compound & space group & method & electron effective mass [mₑ] \\
\hline
tetragonal Au1 K1 Te2 & P4/mbm & r2SCAN+rVV10 & 0.61 \\
triclinic C$_{15}$H$_{15}$F$_{2}$NO$_{3}$ & P$\bar{1}$ & r2SCAN+rVV10 & 8.20 \\
orthorhombic Ca4 F5 N1 & Immm & r2SCAN & 0.57 \\
orthorhombic Bi2 Ca2 Mg1 & Ibam & r2SCAN+rVV10 & 0.56 \\